compound & space group & case & functional & remark & formation energy from the elements [eV/atom] \\
\hline
Nb2AlGa & I-4m2 & 1 + 1 superlattice & GAM & doubtful: it includes the strain energy of another functional's geometry & -0.3 \\
tetragonal AuRbC₂ & #123 & - & PBEsol+D3 & - & 0.4 \\